Simulation summary

DFT-HSE06 gives a B_C center in 3C-carborundum (F-43m, cubic) (3C polytype, charge +1, spin 1, about C3v symmetry, nucleus: C with 4 Si at 1.86 to 1.89 Å, 3.17 Å from the atom with the most spin, mean of 3 alike) (remark: the ground state is unsure) a principal ¹³C hyperfine value (smallest in size) of -0.93 MHz, a principal ¹³C hyperfine value (middle in size) of -1.02 MHz, a principal ¹³C hyperfine value (largest in size) of 4.43 MHz and a core-polarization part of the isotropic ¹³C hyperfine coupling of -1.83 MHz.
DFT-HSE06 gives the Vac_C–O_C center in cubic diamond (carbon) (charge 0, spin 1, about C3v symmetry, nucleus: C with 3 C at 1.49 to 1.50 Å, with the most spin, mean of 3 alike) a principal ¹³C hyperfine value (smallest in size) of 107 MHz, a principal ¹³C hyperfine value (middle in size) of 107 MHz, a principal ¹³C hyperfine value (largest in size) of 190 MHz and a core-polarization part of the isotropic ¹³C hyperfine coupling of -30.8 MHz.